Calculated properties

[r2SCAN] AgPd3S4 (silver palladium sulfide) (P42/m): EFG tensor eigenvalue V_zz for Ag = 13.6 ×10²¹ V/m², η of the EFG at Ag = 0.00, EFG tensor eigenvalue V_zz for S = -3.90 ×10²¹ V/m², η of the EFG at S = 0.33, S NQCC (absolute value) = 6.55 MHz, max. NQR freq. (S) = 3.33 MHz
[r²SCAN+rVV10] C28H38Br2Cu2N2P2PtS2 (P-1): EFG tensor eigenvalue V_zz for N = -7.78 ×10²¹ V/m², η of the EFG at N = 0.02, N NQCC (absolute value) = 3.84 MHz, max. NQR freq. (N) = 2.90 MHz, EFG tensor eigenvalue V_zz for Cu = -6.09 ×10²¹ V/m², η of the EFG at Cu = 0.81
[r2SCAN] PdPt7Ge2Bi2 (I4/mmm): EFG tensor eigenvalue V_zz for Ge = -10.9 ×10²¹ V/m², η of the EFG at Ge = 0.00, Ge NQCC (absolute value) = 51.6 MHz, max. NQR freq. (Ge) = 8.60 MHz, EFG tensor eigenvalue V_zz for Bi = -6.37 ×10²¹ V/m², η of the EFG at Bi = 0.00
[r2SCAN] HfFe2Si2 (hafnium iron silicide) (Pbcm): EFG tensor eigenvalue V_zz for Hf = 8.70 ×10²¹ V/m², η of the EFG at Hf = 0.29, Hf NQCC (absolute value) = 709 MHz, max. NQR freq. (Hf) = 151 MHz
[r²SCAN+rVV10] C12H8MnN2Se3Sn (P-1): EFG tensor eigenvalue V_zz for Mn = 3.93 ×10²¹ V/m², η of the EFG at Mn = 0.27, Mn NQCC (absolute value) = 31.4 MHz, max. NQR freq. (Mn) = 9.28 MHz, EFG tensor eigenvalue V_zz for Sn = 7.82 ×10²¹ V/m², η of the EFG at Sn = 0.95
[r2SCAN] Ca(OH)F (Pmn21): EFG tensor eigenvalue V_zz for F = -0.46 ×10²¹ V/m², η of the EFG at F = 0.54
[r²SCAN+rVV10] TiO7I2 (Cmc21): EFG tensor eigenvalue V_zz for Ti = -8.27 ×10²¹ V/m², η of the EFG at Ti = 0.05, Ti NQCC (absolute value) = 49.4 MHz, max. NQR freq. (Ti) = 10.6 MHz, EFG tensor eigenvalue V_zz for I = -58.5 ×10²¹ V/m², η of the EFG at I = 0.32
[r2SCAN] YZnSi (yttrium zinc silicide) (I41md): EFG tensor eigenvalue V_zz for Y = 0.57 ×10²¹ V/m², η of the EFG at Y = 0.56, EFG tensor eigenvalue V_zz for Zn = 2.79 ×10²¹ V/m², η of the EFG at Zn = 0.13, Zn NQCC (absolute value) = 8.22 MHz, max. NQR freq. (Zn) = 2.46 MHz